DFT results

At the ωB97X-D3(BJ) level, the gas-phase abstraction Cu(iPr-amd) + Cl → Cu(CH3CH(CH3)NC(CH3)NC(CH3)CH3) + HCl (iPr-amd: N,N'-diisopropylacetamidinate) shows a q_Hirshfeld(Cu) in product 1 of 0.34 e, a Cl-H distance (new bond, second product) of 1.28 Å, a MBO(Cl–H) for the new bond in the second product of 0.99 and a Cl Hirshfeld charge (product 2) of -0.13 e.

At the ωB97X-D3(BJ) level, the gas-phase abstraction Cu(iPr-amd) + CH3 → Cu(CH3CH(CH2)NC(CH3)NCH(CH3)CH3) + CH4 (iPr-amd: N,N'-diisopropylacetamidinate) shows a q_Hirshfeld(Cu) in product 1 of 0.43 e, a C-H distance (new bond, second product) of 1.10 Å, a MBO(C–H) for the new bond in the second product of 1.00 and a C Hirshfeld charge (product 2) of -0.17 e.

At the ωB97X-D3(BJ) level, the gas-phase abstraction Cu(acac)2 + H → Cu(CH3C(O)CHC(CH2)O)(acac) + H2 (acac: acetylacetonate) shows a q_Hirshfeld(Cu) in product 1 of 0.65 e, a newly formed H–H bond length in the second product of 0.76 Å and a Mayer bond order of the new H-H bond in the second product of 1.00.

At the ωB97X-D3(BJ) level, the gas-phase abstraction Cu(iPr-amd) + OH → Cu(CH3CH(CH3)NC(CH3)NC(CH3)CH3) + H2O (iPr-amd: N,N'-diisopropylacetamidinate) shows a q_Hirshfeld(Cu) in product 1 of 0.34 e, an O-H distance (new bond, second product) of 0.96 Å, a MBO(O–H) for the new bond in the second product of 1.00 and an O Hirshfeld charge (product 2) of -0.33 e.

At the ωB97X-D3(BJ) level, the gas-phase abstraction Cu(acac)2 + OH → Cu(CH3C(O)CHC(CH2)O)(acac) + H2O (acac: acetylacetonate) shows a q_Hirshfeld(Cu) in product 1 of 0.65 e, an O-H distance (new bond, second product) of 0.96 Å, a MBO(O–H) for the new bond in the second product of 1.00 and an O Hirshfeld charge (product 2) of -0.33 e.